Calculated properties

Si on Ti's site in a stack of orthorhombic Hf0.5Zr0.5O2 between TiN(111) electrodes with 5.6 more O per nm², in the electrode's outer plane at interface 1, at a site bonded to 3 N + 3 O, 6.3×10¹³ per cm² by hybrid DFT (HSE06) (remark: one site in one model; run without spin; a hybrid's energy for a metal is a doubtful reference; not checked against measurements) -> energy of formation with respect to silicon and hexagonal close-packed titanium, evaluated at the electrode Fermi level 3.99 eV
Si_Hf in the W(110)–m-HfO₂(010)–W(110) capacitor stack, 2.8 Å from the electrode's outer plane at interface 1, at a site bonded to 5 O, 9.4×10¹³ per cm² by DFT (r2SCAN) (remark: one site in one model; includes another atom's leaving its site; not checked against measurements) -> energy of formation with respect to silicon and hexagonal close-packed hafnium, evaluated at the electrode Fermi level 2.78 eV
hydrogen on oxygen's site in a stack of monoclinic HfO₂(001) sandwiched between TiN(111) electrodes, 2.0 Å from the electrode's outer plane at interface 1, at a site bonded to 2 Hf + 1 Ti, 6.3×10¹³ per cm² by LAK (remark: one site in one model; not checked against measurements) -> formation energy with the electron reservoir at the electrode Fermi level and H₂ and O₂ molecules as the atomic reservoirs 4.93 eV
interstitial oxygen in a monoclinic ZrO₂(010) stack between TiN(001) electrodes, 2.0 Å from the electrode's outer plane at interface 1, 9.2×10¹³ per cm² by LAK (remark: one site in one model; the defect moves or rebonds away from this site; not checked against measurements) -> formation energy with the electron reservoir at the electrode Fermi level and O₂ molecules as the atomic reservoir -5.57 eV